Simulation summary

| compound | space group | case | observed | theory | remark | result |
|---|---|---|---|---|---|---|
| Ir1 Si3 Y1 | I4mm | electron transport | - | r²SCAN with spin–orbit coupling | The undoped crystal's own electrons and holes change the coefficient by 10 μV/K or more up to 10²¹ per cm³ at 300 K, up to 10²¹ at 600 K and up to 10²¹ at 900 K, and the second set's often at heavier doping and lower temperature too. Those values, of which some even have their sign reversed, hang on the overlap, and on giving electrons and holes the same relaxation time. HSE06 gives these bands no gap | thermopower S with 1e+18 carriers/cm³ at 900 K 4 μV/K; thermopower S with 1e+19 carriers/cm³ at 900 K 4 μV/K; thermopower S with 1e+20 carriers/cm³ at 900 K 4 μV/K; thermopower S with 1e+21 carriers/cm³ at 900 K 3 μV/K |
| zirconium diselenide | R-3m | hole carriers | - | r²SCAN with spin–orbit coupling | The undoped crystal's own electrons and holes change the coefficient by 10 μV/K or more up to 10¹⁹ per cm³ at 600 K and up to 10¹⁹ at 900 K, and the second set's often at heavier doping and lower temperature too. Those values, of which some even have their sign reversed, hang on the gap, and on giving electrons and holes the same relaxation time. r2SCAN usually makes a gap too narrow. HSE06 gives these bands a gap of 0.71 eV | thermopower S with 1e+18 carriers/cm³ at 300 K 418 μV/K; thermopower S with 1e+19 carriers/cm³ at 300 K 234 μV/K; thermopower S with 1e+20 carriers/cm³ at 300 K 112 μV/K; thermopower S with 1e+21 carriers/cm³ at 300 K 31 μV/K |
| β-Mn3Al9Si | - | Al 2p level, reference: aluminium, in space group 225 | - | r²SCAN | - | Fermi-level-referenced binding energy (BE) 72.55 eV; core-level shift (CLS) -0.15 eV; initial-state CLS -0.33 eV; core-hole screening contribution to the binding energy shift 0.18 eV |
| yttrium disulfide | C2/m | - | YS2 (phase not stated): density 4.35 g/cm³ (x-ray) | r²SCAN | - | energy above the convex hull 3 meV per atom; E_coh 5.35 eV per atom; mass per unit volume 3.69 g/cm³ |